Simulation summary

formula & case & functional & remark & result \\
\hline
wurtzite Al₀.₆₇Sc₀.₃₃N(0001) capacitor with short-circuited Mo(110) electrodes & 8 cation planes thick, ordered alloy with zigzag chains of the rarer cation, bcc Mo strained to fit the film, abrupt single-domain model, with Hf in place of all the outermost cations at its top interface, polarized away from the top interface & LDA on r2SCAN+rVV10 geometries & the same calculation in HSE06 missed its lab check & electron barrier (interface that the polarization points away from) 0.71 eV; electron barrier (interface that the polarization points toward) 1.11 eV; hole barrier (interface that the polarization points away from) 2.07 eV; hole barrier (interface that the polarization points toward) 1.67 eV \\
initially bare Cu(100), after adsorbing 1.0 F per nm² & removal of one surface atom as CuF(g), 1.01 nm² cell & r2SCAN+rVV10 & not checked against measurements; an upper bound & removal energy (at the easiest site found, with any ligands taken from the surface) 4.55 eV \\
Si₃N₄ on polar-face Al₀.₂₅Ga₀.₇₅N & Si atom (bonded to 4 N at 1.73 to 1.80 Å; 1.8 Å from the defect's centre; 1.2 Å into the amorphous Si3N4 from the interface at the N face (000-1) of Al0.25Ga0.75N) at an N dangling bond (backed by two Ga and one Al) (charge +1; 0.6 Å into the Al0.25Ga0.75N from the interface at the N face (000-1) of Al0.25Ga0.75N) in a stack & HSE06 ΔSCF & atoms' shifts narrowly missed their lab check; one small model of the interface; the defect has rebonded away from its first site; the frozen core made Si's shifts 12% too large in test molecules & core-level Si 2p binding-energy shift (relative to the mean line inside the amorphous Si3N4 without the defect) 0.61 eV \\
O vacancy near the amorphous HfO₂/amorphous Al₂O₃ interface & 0.9 Å into the amorphous Al2O3 from interface 1, at a site bonded to 2 Al + 1 Hf & HSE06 hybrid DFT & one site in one model & net spin moment (charge state +2) 0.00 μB; shortest distance across the vacancy, Al-Hf (charge state +2) 4.19 Å \\
Si₃Ge:Tl (P-4m2, 4.17% of Si sites, [Tl] = 1.5×10²¹ cm⁻³) & ordered alloy, periodic array of neutral dopants, site beside 2 Si and 2 Ge, at the undoped r2SCAN lattice, site symmetry mm2, no spin-orbit coupling & HSE06 on r2SCAN geometries & this method missed its lab check; another form is close in energy, and other methods may prefer it & calculated change in the band gap on doping (between the host-like band edges) -0.275 eV \\
reaction Mo((CH3)3CN)2(N(CH3)2)2* → Mo((CH3)3CN)(N(CH3)2)2* + (CH3)3CN* on Mo(110) precovered with 2.3 (CH3)3CN per nm² & 1.75 nm² cell & RPBE//rev-vdW-DF2 & the reactant is unbound in this method, so this means little & activation barrier from the adsorbed reactant 1.38 eV \\
zinc blende BN & C–C defect pair (CB–CB), charge +1, spin 1/2, about Cs symmetry, nucleus: B with 4 N at 1.55 to 1.57 Å, 2.34 Å from the atom with the most spin & HSE06 hybrid DFT & in a test radical the isotropic part was over 25% off the all-electron value & isotropic ¹¹B hyperfine coupling a 22.4 MHz; axial ¹¹B hyperfine coupling b (A∥ = a + 2b) 1.80 MHz \\
ZB GaAs & Cr replacing Ga (CrGa), charge 0, spin 3/2, about C3v symmetry, nucleus: As with 3 Ga at 2.44 to 2.47 Å and 1 Cr at 2.46 Å, 2.46 Å from the atom with the most spin, mean of 3 alike & HSE06 hybrid DFT & - & quadrupole coupling eQVzz/h of ⁷⁵As -44.8 MHz; field-gradient asymmetry η 0.05; net spin on the atom (in its Voronoi cell) -0.145 electrons; net s spin on the atom (in its PAW sphere) -0.009 electrons; net p spin on the atom (in its PAW sphere) -0.102 electrons; net d spin on the atom (in its PAW sphere) 0.007 electrons \\
clean, distorted cubic TaN(100) surface & Si atom (bonded to 4 Cl, and to Ta of the surface) of intact adsorbed SiCl4, coverage 0.65 per nm² & r2SCAN on r2SCAN+rVV10 geometries & the thin slab distorts; the surface is metastable, as it has a lower form; partly dissociated, with a bond stretched by over 18%; at best metastable, as a reacted form is lower & Bader charge of Si (ground state) 1.51 e; Bader charge of Si (with the core hole, counting its charge) 0.88 e; adsorbate's gain of Bader electrons with the core hole (which overstates the charge transfer) 1.01 \\
gas-phase protolysis Mo((CH3)3CN)2(N(CH3)2)2 + CH3CH(CH3)OH → Mo(CH3CH(CH3)O)((CH3)3CN)2(N(CH3)2) + HN(CH3)2 & - & ωB97X-D3(BJ) & - & H-N distance (new bond in the second product) 1.01 Å; H-N Mayer bond order (new bond in the second product) 0.98 \\
reaction cyclo[CH2CH2CH2CHCH]* → cyclo[CH2CH2CHCHCH]* + H* on Mo/N-terminated β-Mo2N(001) & - & r2SCAN+rVV10//rev-vdW-DF2 & not checked against measurements & reaction energy (each species adsorbed separately) -0.42 eV \\
Si dangling bond (backed by three O) with added CH3 near the interface of SiO2 on Si0.75Ge0.25(110) strained to Si & 4.3 Å into the amorphous SiO2 from interface 2 & HISS & one site in one model; the site was built around H, so may be tight; a lower structure may be missing; not checked against measurements & passivation reaction energy (negative if exothermic) exchanging atoms with graphite and H2 molecules (Fermi level at mid-gap of Si0.75Ge0.25) -2.83 eV; passivation reaction energy (negative if exothermic) from CH4, releasing 1/2 H2 (Fermi level at mid-gap of Si0.75Ge0.25) -1.38 eV \\
baddeleyite (ZrO₂) & C–Mg defect pair (CO–MgZr), charge -2, at a 3-fold site of O, C1 symmetry, atom: the defect's C, with 1 O and 3 Zr as neighbours & r2SCAN meta-GGA & - & single-atom (Einstein) wavenumber (stiffest axis, with all other atoms held) 744 cm-1; single-atom (Einstein) wavenumber (middle axis, with all other atoms held) 480 cm-1; single-atom (Einstein) wavenumber (softest axis, with all other atoms held) 450 cm-1 \\
unfunctionalized AlN(10-10) & ordered monolayer of the thiol C11H24S (R-SH → RS* + H*, R = undecyl, H* on a surface anion), 4.32 molecules per nm², 2 per cell & BEEF-vdW on rev-vdW-DF2 geometries & this kind of calculation missed its lab check; such changes were mostly too negative & change in work function on coating (the step in the vacuum level, with no band bending) -0.34 eV \\
α-cristobalite SiO₂(101) surface with 4.9 NH₂/nm² & band of the rock of NH2 bonded to Si (mixed with the motion of the slab's own bonds; 7 modes per cell) at the reacting site before the step N-H* + HfCl4 → N-HfCl3* + HCl, 1.6 nm² cell & r2SCAN+rVV10 & such values missed their lab check in r2SCAN+rVV10; one of several forms of this termination & harmonic wavenumber (intensity-weighted mean) 918 cm-1; harmonic wavenumber with D in place of H 768 cm-1 \\
H interstitial near the interfaces of HfO₂ on SiO₂ on Si(110) & 1.2 Å into the Si from interface 1, the upper (110) face of Si against SiO2, bonded to 1 O at charge +1, bonded to 1 Si at charge -1 & HSE06 hybrid DFT & one site in one model; its depth differs with its charge & net spin moment (charge state -1) 0.00 μB; length of the H atom's shortest bond, to Si (charge state -1) 1.520 Å; intrinsic atomic orbital (IAO) charge of the H atom (charge state -1) -0.16 e \\